G₀W₀@r2SCAN (with r2SCAN's spin-orbit coupling added) gives CdTe (cadmium telluride) a lowest direct bandgap relative to the fundamental bandgap (one-shot GW with spin-orbit interaction) of 0.00 eV.
G₀W₀@r2SCAN (with r2SCAN's spin-orbit coupling added) gives zinc-blende InP [F-43m] a lowest direct bandgap relative to the fundamental bandgap (one-shot GW with spin-orbit interaction) of 0.00 eV.